Simulation summary

Compound; Space group; Theory; Result
Fe9Rh7; Pm-3m; r2SCAN; volume per atom 13 A^3/atom
Ag2SnTe3; Imm2; HSE06; E_f -0.2 eV/atom